Computed values

GeMo3SnW3 (space group R3) (on the lattice of Nb3Mo3SnGe) was studied in DFT (r2SCAN), where its calculated E_gap equals 0.00 eV.
Ga3MnNi4 (space group R-3m) was studied in HSE03, where its calculated E_gap equals 0.00 eV.
orthorhombic S2Si (-0.5% uniaxial strain along [100]) was studied in HSE06+D3 (remark: doubtful: the k-points may have missed a band edge, or a crossing of bands), where its calculated E_gap equals 4.04 eV.
Within hybrid DFT (HSE06), CdHg2Te3 (space group Imm2) (on the lattice of Hg2ZnTe3) is found to have a calculated E_gap of 0.63 eV.
Within r2SCAN+D4, Al2InSe3 (space group C2/m) (on the lattice of InAl2Te3) is found to have a calculated E_gap of 1.46 eV.
Within hybrid DFT (HSE06), AgAuIn2S4 (space group I-4) is found to have a calculated E_gap of 0.91 eV.
KNa2S2SbSe2 (space group Fmm2) was studied in hybrid DFT (HSE06), where its calculated E_gap equals 2.75 eV.
Within PBEsol+SOC, AgCaGe2Pt (space group F222) (on the lattice of SrPtAgGe2) is found to have a calculated E_gap of 0.00 eV.
Within r2SCAN+D3(BJ), CO2 (space group Cc) is found to have a calculated E_gap of 8.03 eV.
Within hybrid DFT (HSE06), LaYCu2O4 (space group P-3m1) is found to have a calculated E_gap of 3.94 eV.
Within DFT-PBEsol, Bi2NiPt (space group P-3m1) is found to have a calculated E_gap of 0.00 eV.
CsKScBiS4 (space group P2/m) was studied in WC, where its calculated E_gap equals 1.84 eV.